DFT results

Crystal & Space group & Functional & Atomic volume [Å³ per atom] \\
\hline
ordered GeSe$_{0.25}$Te$_{0.75}$ & No. 6 & GGA-PBEsol & 25.2 \\
UPdIn & No. 189 & DFT-LDA & 20.2 \\
Sc$_3$NiC$_4$ & No. 71 & GGA-PBEsol & 10.9 \\
CsRbHCl & No. 160 & r²SCAN & 34.8 \\